Computed values

amorphous SiO2 with 4.1 OH per nm², band of the antisymmetric Si-O stretch of O bonded to two Si (one mode per cell) at the reacting site after the step O-H* + Si2Cl6 → O-Si(SiCl3)Cl2* + HCl (SiCl3 = trichlorosilyl), 1.5 nm² cell / PBEsol (remark: one small patch, and a learned potential made the glass; the product may have lower forms) / mean bond distance of the stretching bonds 1.625 Å
Si(100)-(2×1), with one H on each dimer atom, band of the Si-H stretch of SiH bonded to three Si (4 modes per cell) at the reacting site after the step Si-H* + MoCl5 → Si-MoCl4* + HCl, 1.2 nm² cell / PBEsol (remark: the product may have lower forms) / mean bond distance of the stretching bonds 1.504 Å